First-principles data

Task: estimate the r2SCAN+rVV10 result for the band of the symmetric Si-N stretch of N bonded to two C and Si (one mode per cell) at the reacting site after the step O-H* + SiMe2(NMe2)2 → O-SiMe(NMe2)2* + CH4 on OH-terminated α-cristobalite SiO₂(101) with 4.9 single Si-OH groups per nm² (1.6 nm² supercell) (remark: the product may have lower forms).
Answer: avg. bond length (stretching bonds) 1.737 Å and bond-parallel Cartesian force constant k_∥ between the two bonded atoms 18.7 eV/Å²

Task: estimate the PBEsol result for the band of the symmetric Si-H stretch of SiH2 bonded to Si (one mode per cell) at the reacting site after the step Si2H6(g) → Si2H5* + H* (at the two atoms of one dimer (bare Si and bare Ge)) on bare Si(001)-2×1 (2.4 nm² supercell) (remark: the product may have lower forms).
Answer: avg. bond length (stretching bonds) 1.504 Å